Simulation summary

At the vdW-DF3-opt2 level, orthorhombic AlOCl (Pmmn, No. 59) shows a net moment of 0.0 μB/atom.
At the r2SCAN meta-GGA level, SrPd2P4 (I4/mmm) shows a net moment of 0.0 μB/atom.
At the r²SCAN+rVV10 level, HgGaBSe4 (I-4) shows a net moment of 0.0 μB/atom.
According to r²SCAN+rVV10, hexagonal intermetallic NaSrSn (P63/mmc, No. 194) has a net moment of 0.0 μB/atom.
At the r2SCAN meta-GGA level, orthorhombic intermetallic LiMg2In2 (Immm, No. 71) shows a net moment of 0.0 μB/atom.
At the r2SCAN meta-GGA level, tetragonal intermetallic TiAu2Zn (P4/mmm, No. 123) shows a net moment of 0.0 μB/atom.
According to r2SCAN meta-GGA, orthorhombic SrBeF4 (strontium beryllium fluoride) (Pna21, No. 33) has a net moment of 0.0 μB/atom.
According to r²SCAN+rVV10, cubic NaMoO3 (sodium molybdenum oxide) (Pm-3m, No. 221) (remark: the magnetic order is undecided) has a net moment of 0.0 μB/atom.
At the r2SCAN meta-GGA level, cubic NaBaIrH6 (sodium barium iridium hydride) (F-43m, No. 216) shows a net moment of 0.0 μB/atom.
According to r2SCAN meta-GGA, rhombohedral Ba3Ag2Ge2Te (R-3m, No. 166) has a net moment of 0.1 μB/atom.
According to r2SCAN meta-GGA, cubic Ti3Ru4Sb (titanium ruthenium antimonide) (Im-3m, No. 229) has a net moment of 0.0 μB/atom.
According to r²SCAN+rVV10, monoclinic TlAgSnTe2 (thallium silver tin telluride) (C2/m, No. 12) has a net moment of 0.0 μB/atom.
At the DFT (PBE) level, rhombohedral PbBi2O4 (lead bismuth oxide) (R-3m, No. 166) shows a net moment of 0.0 μB/atom.
According to DFT (PBEsol), orthorhombic intermetallic Ca3Pd (Cmcm, No. 63) has a net moment of 0.0 μB/atom.
According to r2SCAN meta-GGA, LiPt2Ge (Fm-3m) has a net moment of 0.0 μB/atom.
At the r2SCAN meta-GGA level, ZrSn2O6 (P42/mnm) shows a net moment of 0.0 μB/atom.
At the r²SCAN+rVV10 level, trigonal Cs2TiF6 (cesium titanium fluoride) (P-3m1, No. 164) shows a net moment of 0.0 μB/atom.
According to r2SCAN meta-GGA, tetragonal Ca3BN3 (P4/mmm, No. 123) has a net moment of 0.0 μB/atom.
According to r2SCAN meta-GGA, rhombohedral Na3HoCl6 (sodium holmium chloride) (R3, No. 146) (remark: 4f moments left out) has a net moment of 0.0 μB/atom.
At the DFT-LDA level, tetragonal RbCaAs (rubidium calcium arsenide) (P4/nmm, No. 129) shows a net moment of 0.0 μB/atom.
According to r²SCAN+rVV10, BaMgGeBi (I4/mmm) has a net moment of 0.0 μB/atom.
At the r2SCAN meta-GGA level, trigonal V2C (vanadium carbide) (P-3m1, No. 164) shows a net moment of 0.0 μB/atom.
At the rev-vdW-DF2 level, cubic Ca3AsCl3 (Pm-3m, No. 221) shows a net moment of 0.0 μB/atom.
According to r2SCAN meta-GGA, rhombohedral intermetallic Mg2Cu3Zn (R-3m, No. 166) has a net moment of 0.0 μB/atom.
At the r2SCAN meta-GGA level, rhombohedral Tl2Mg(CO3)2 (R-3m, No. 166) shows a net moment of 0.0 μB/atom.
At the DFT (PBEsol) level, rhombohedral intermetallic LiNiSn (R-3m, No. 166) shows a net moment of 0.0 μB/atom.
According to DFT-LDA, orthorhombic intermetallic Zr10Au3Al3 (Fmm2, No. 42) has a net moment of 0.0 μB/atom.
At the r2SCAN meta-GGA level, monoclinic Ba2OsN4 (barium osmium nitride) (P21/m, No. 11) shows a net moment of 0.0 μB/atom.
At the r²SCAN+rVV10 level, tetragonal intermetallic TlPb2Bi (P4/mmm, No. 123) shows a net moment of 0.0 μB/atom.
According to r²SCAN+rVV10, monoclinic HgI4 (mercury iodide) (C2/c, No. 15) has a net moment of 0.0 μB/atom.
At the DFT (PBEsol) level, monoclinic Sr2(CO3)(SeO3) (P21/m, No. 11) shows a net moment of 0.0 μB/atom.
At the r2SCAN meta-GGA level, LiW3O9 (P-3m1) shows a net moment of 0.0 μB/atom.